At the DFT-r2SCAN level, potassium sulfamate (KNH2SO3) (Pbcm) shows a compression modulus of 26 GPa.

As measured, PbZr0.5Ti0.5O3 (alloy) has a bulk modulus of 76 GPa (ceramic, sample possibly porous). At the DFT-r2SCAN level, ordered PbZr0.5Ti0.5O3 (P4mm) shows a compression modulus of 108 GPa.

At the r2SCAN+rVV10 level, C6H7N2NaO6 (P-1) shows a compression modulus of 24 GPa.

At the r2SCAN+U level, MgNiF5 (P21/c) shows a compression modulus of 72 GPa.